tungsten(IV) sulfide (WS$_{2}$), isolated sheet
functional: r2SCAN
ionization potential (IP): 5.89 eV

ScGa$_{2}$AlO$_{6}$ (R3, rhombohedral), point defect Va$_{Ga}$[0] (site 1 of 2), vs. pure elements, 40 atoms/cell
functional: MACE-MPA-0 (machine-learned potential)
E$_{form}$: 8.70 eV

LiScS2 (P-6m2), (11-20) surface, 8.7 Å film
functional: r2SCAN
computed minimum direct energy gap: 1.988 eV

(10$\bar{1}$0)-oriented V$_{2}$WC$_{3}$ surface (P$\bar{6}$2c, hexagonal), 8.5-Å-thick slab
functional: PET-MAD-S 1.6 (machine-learned potential)
surface energy: 3.63 J/m^2

(100)-oriented MgSb$_{2}$ surface (P2$_{1}$/m, monoclinic), 9.1-Å-thick slab
functional: LDA
density of states within about 0.2 eV of the Fermi energy: 0.439 states/eV per atom

(11$\bar{2}$0)-oriented Sc$_{3}$C$_{2}$F surface (P$\bar{3}$m1, trigonal), 9.9-Å-thick slab
functional: vdW-DF2
conduction band minimum below the vacuum level: 2.50 eV

(001)-oriented Mg$_{4}$ZnO$_{5}$ surface (Immm, orthorhombic), 22.1-Å-thick slab
functional: PBEsol+D3(BJ)
ionization potential (IP): 4.29 eV

alpha-molybdenum monoboride
functional: PBE
computed E$_{gap}$: 0.00 eV
measured: band gap 0 eV (α, metallic, no gap)

ZnSnPAs (R3m), (11-20) surface, 6.2 Å film
functional: PBEsol
remark: doubtful: it includes the strain energy of another functional's geometry
surface energy: 0.67 J/m^2

(100)-oriented In$_{3}$PAsSb surface (Imm2, orthorhombic), 8.7-Å-thick slab
functional: revPBE+D3(BJ)
computed minimum direct energy gap: 0.736 eV

Mg$_{5}$CdSeTe$_{5}$ (Cm, monoclinic)
functional: MACE-MPA-0+D3(BJ) (machine-learned potential)
incompressibility: 40 GPa

(10$\bar{1}$0)-oriented wurtzite boron nitride surface, 4.4-Å-thick slab
functional: PBE0@PBE
computed E$_{gap}$: 6.23 eV
measured: bulk BN (hexagonal, P63/mmc): band gap 5.8 eV (direct)

HfZrGe$_{2}$O$_{8}$ (I$\bar{4}$, tetragonal)
functional: PBE
stiffness matrix element C44: 67.82 GPa
isotropic Poisson ratio (VRH): 0.315
polycrystalline longitudinal elastic wave velocity v$_{l}$: 6.774 km/s
shear sound speed (polycrystalline): 3.517 km/s
θ$_{D}$ from the mean sound velocity: 531.9 K

Si6CN7 (P1), close pair
functional: PBEsol
shortest C–C distance: 2.724 Å

Ta$_{3}$NbC$_{4}$ (P$\bar{6}$m2, hexagonal), point defect Va$_{Ta}$[0] (site 2 of 2), 32-atom supercell
functional: PBE
remark: doubtful
density of states within about 0.4 eV of the Fermi energy: 0.307 states/eV per atom

TaMoC2 (P-6m2), (11-20) surface, 4.4 Å film
functional: PBEsol
work function Φ: 4.27 eV

Cd$_{3}$HgTe$_{2}$S$_{2}$ (Cm, monoclinic)
functional: PBEsol
avg. distance from Te to its 4 NNs: 2.778 Å
avg. distance from S to its 4 NNs: 2.580 Å

trisilicon tetranitride (Si$_{3}$N$_{4}$), (0001) thin film, thickness ≈ 7 Å, Sb substituted for the outermost N
functional: LDA
computed E$_{gap}$: 1.51 eV

BST 50/50 (BaSrTi$_{2}$O$_{6}$) (R3m, rhombohedral), point defect As$_{O}$ (6-fold site), 1 out of 18
functional: r2SCAN+rVV10
ΔE$_{sub}$: 8.19 eV

(110)-oriented L21 Ni$_{2}$MgSn surface, 10.8-Å-thick slab
functional: PBE
work function Φ: 4.26 eV

6H-zinc monosulfide
functional: LAK
computed E$_{gap}$: 3.24 eV
measured: band gap 3.84 eV (6H)

MgZnCl4 (C2/m), sheet, 4 layers
functional: PBE+D3(BJ)
conduction band minimum below the vacuum level: 3.43 eV

NaLiAl$_{2}$O$_{4}$ (C222$_{1}$, orthorhombic)
functional: r2SCAN
E$_{form}$: -2.87 eV/atom

InAlSb$_{2}$ (P3m1, trigonal), point defect Se$_{Sb}$ (site 3 of 6), 1 out of 18
functional: r2SCAN
remark: doubtful: it includes the strain energy of another functional's geometry
ΔE$_{sub}$: -0.10 eV

NbWAl$_{10}$ (P312, trigonal), point defect Va$_{Al}$[0] (site 3 of 5), vs. pure elements, 36 atoms/cell
functional: PET-OMAD-S (machine-learned potential)
E$_{form}$: 1.83 eV

(10$\bar{1}$0)-oriented Pt$_{2}$Al$_{3}$ surface (P$\bar{3}$m1, trigonal), 14.6-Å-thick slab
functional: LDA
density of states within about 0.2 eV of the Fermi energy: 0.249 states/eV per atom

tetragonal WSi2 (I4/mmm), (110) surface, 9.0 Å film
functional: optB88-vdW
remark: doubtful: it includes the strain energy of another functional's geometry
surface energy: 2.32 J/m^2

(11$\bar{2}$0)-oriented ferroelectric lithium metatantalate surface (R3c, rhombohedral), 10.4-Å-thick slab
functional: PBEsol
remark: doubtful: it includes the strain energy of another functional's geometry
surface energy: 1.34 J/m^2

HfGeSi$_{4}$N$_{8}$ (I$\bar{4}$, tetragonal)
functional: GFN1-xTB (tight binding)
modulus of rigidity (Hill average): 60.84 GPa
Young's modulus (Voigt–Reuss–Hill average): 163.3 GPa
ω$_{max}$(Γ) of the simulation cell: 854.9 cm-1
isotropic Poisson ratio (VRH): 0.342
polycrystalline longitudinal elastic wave velocity v$_{l}$: 7.126 km/s
shear sound speed (polycrystalline): 3.493 km/s

(001)-oriented rock-salt lutetium monosulfide surface, 8.0-Å-thick slab
functional: PET-OMAD-S (machine-learned potential)
surface energy: 0.29 J/m^2

1T-hafnium(IV) selenide (P$\bar{3}$m1, trigonal), point defect Bi$_{Se}$, 1 out of 18
functional: MACE-MPA-0+D3(BJ) (machine-learned potential)
ΔE$_{sub}$: 2.28 eV

TaWN2 (P3m1), (11-20) surface, 9.1 Å film
functional: PBEsol
density of states within about 0.2 eV of the Fermi energy: 0.428 states/eV per atom